Calculated properties

Ru2SrBaO6 in Amm2, No. 38; PBE; lattice parameter a 7.531 Å; cell length b 3.278 Å; unit-cell parameter c 10.47 Å; theoretical density 6.719 g/cc; average distance from each atom to its closest neighbor 2.130 Å; minimum distance from O to its nearest neighbors 1.952 Å